Compound; Symmetry; Case; Functional; Remark; Result; observed
ScGaO3; R3c; -; PBEsol; -; formation energy per atom -2.74 eV atom⁻¹; -
Zr2GeSiO8; I-4, No. 82; -; HSE06@PBE; -; "computed largest energy gap near the Fermi level 6.008 eV; computed ε(lowest unoccupied) − ε(highest occupied) 6.008 eV"; -
TiSi; Cmmm; (100) surface, 5.5 Å film; LDA (VWN); -; computed band gap 0.00 eV; bulk TiSi (Pnma): band gap = 0 eV (metallic, no gap)
GeSiO4; Pmn21, No. 31; (1 0 0)-oriented surface, 8.3 Å film; HSE06@PBE; -; electron affinity χ 5.40 eV; -
Si4H; -; sheet, with Cl for the outermost H; r²SCAN; -; electron affinity χ 4.83 eV; -
Hf2TaC3; I4/mmm, No. 139; (0 0 1)-oriented surface, 6.8 Å film; PBEsol; -; vacuum work function 3.44 eV; -
ZrTiO4; Pmn21, No. 31; (1 0 0)-oriented surface, 7.8 Å film; HSE06; -; ionization potential (IP) 8.40 eV; -
TaNb3AsP3; Cm; -; PET-MAD-S 1.6 (machine-learned potential); -; lowest ω_opt(Γ) (< 0 if imaginary) 133.0 1/cm; -
SiGe; Iba2, No. 45; -; r²SCAN; -; N(E) within ~0.4 eV of EF 0.106 states/eV per atom; -
Mn3Al; Fm-3m, No. 225; (1 1 0)-oriented surface, 4.0 Å film; LDA; "not the ground state; doubtful"; vacuum work function 4.98 eV; -
β-Co; -; Mn substitutional, 12.5% Mn; PW91; -; "N(E) within ~0.4 eV of EF 1.489 states/eV per atom; spin polarization ratio near the Fermi energy -14.51 %; total magnetic moment per cell 11.67 μB; maximum local spin moment 1.887 μB"; -
HfZrS2Te2; P3m1, No. 156; neutral Hf vacancy, 24-atom cell; PBE+D3(BJ); -; "mean outward relaxation of the nearest neighbours around the defect -0.062 Å; largest atomic shift in the host crystal 0.364 Å"; -